First-principles data

Q: What does SevenNet-l3i5 (machine-learned potential) give for the CrMo3N4 (11-20) surface (space group P-6m2) (film thickness 4.2 Å)?
A: The surface energy is 1.76 J/m².

Q: What does LDA give for the delta1-molybdenum mononitride (11-20) surface (film thickness 7.1 Å) (remark: doubtful: it includes the strain energy of another functional's geometry)?
A: The surface energy is 2.63 J/m².

Task: estimate the rev-vdW-DF2 result for the silicon(IV) oxide (110) surface (space group C2221) (film thickness 13.0 Å) (remark: doubtful: it includes the strain energy of another functional's geometry).
Answer: surface energy 1.85 J/m²
Experiment gives SiO2 (amorphous) a mean surface energy of 0.27 J/m² (surface enthalpy).

Task: estimate the EAM (force field) result for the (100) surface of PtCu2 (space group I4/mmm) (5.5 Å film).
Answer: surface energy 2.33 J/m²

Task: estimate the MACE-MPA-0 (machine-learned potential) result for the NiCs2O2 (110) surface (space group I4/mmm) (film thickness 9.2 Å).
Answer: surface energy 0.12 J/m²

Task: estimate the PBE result for the (311) surface of W (space group Im-3m) (6.7 Å film).
Answer: surface energy 3.83 J/m²
Experiment gives W (Im-3m) a mean surface energy of 2.9 J/m² (crystal-vapour).

Task: estimate the SevenNet-l3i5 (machine-learned potential) result for the SnLi (110) surface (space group P2/m) (film thickness 5.4 Å).
Answer: surface energy 0.30 J/m²

Q: What does PET-MAD-S 1.6 (machine-learned potential) give for the (100) surface of TiSi (space group Cmmm) (10.9 Å film)?
A: The surface energy is 1.73 J/m².

Task: estimate the PBEsol result for the AlBN2 (010) surface (space group Cm) (film thickness 5.3 Å) (remark: doubtful: it includes the strain energy of another functional's geometry).
Answer: surface energy 2.05 J/m²

Q: What does PET-OMat-S (machine-learned potential) give for the Nb2LiKSe4 (11-20) surface (space group P-3m1) (film thickness 5.3 Å)?
A: The surface energy is 0.74 J/m².

Q: What does PBE give for the wurtzite indium monoantimonide (10-10) surface (space group P63mc) (film thickness 16.2 Å)?
A: The surface energy is 0.31 J/m².

Task: estimate the PBE result for the Zn2ZrHf (110) surface (space group P4mm) (film thickness 4.3 Å).
Answer: surface energy 1.40 J/m²

Task: estimate the PET-OMat-S (machine-learned potential) result for the (100) surface of Ag2CoSn (space group P4/nmm) (4.1 Å film).
Answer: surface energy 0.85 J/m²

Q: What does PBEsol give for the Pd3P (010) surface (space group Pnma) (film thickness 7.4 Å)?
A: The surface energy is 1.51 J/m².

Task: estimate the r2SCAN result for the tin(IV) oxide (100) surface (space group P42/nmc) (film thickness 10.8 Å) (remark: doubtful: it includes the strain energy of another functional's geometry).
Answer: surface energy 1.20 J/m²

Q: What does PET-OMAD-S (machine-learned potential) give for the In5N2P3 (100) surface (space group Imm2) (film thickness 5.8 Å)?
A: The surface energy is 0.80 J/m².